Compound	Symmetry	Theory	Result
monoclinic BrCd2Cl3F2K2	No. 6	HSE	average nearest-neighbor distance around Cl (CN = 2) 2.675 angstrom; average nearest-neighbor distance around Br (CN = 2) 2.787 angstrom
Zr2IClBr4	Amm2	r²SCAN+D3(BJ)	average nearest-neighbor distance around Cl (CN = 2) 2.586 angstrom